First-principles data

According to PET-OMat-S (machine-learned potential), Ge2Sc2Te5 [P-3m1] has a c$_{44}$ of 9.35 GPa.